DFT results

- O on N's site in a stack of monoclinic HfO2(010) between TiN(001) electrodes with 3.7 more O per nm², interface 1, electrode-side interfacial plane, coordination 5 Ti, 9.4×10^13 cm^-2: r²SCAN (remark: one site in one model) length of the O atom's shortest bond, to Ti 2.1 Å, Bader charge of the O atom -1.38 e